First-principles data

CsLaCdS3 (Cmcm) by AM05 (remark: doubtful) -> hole mass (harmonic mean over directions) 1.250 m_e
LaScAl4 (Pmma), superlattice, 2/2 stacking by SevenNet-0 (machine-learned potential) -> formation energy -0.49 eV per atom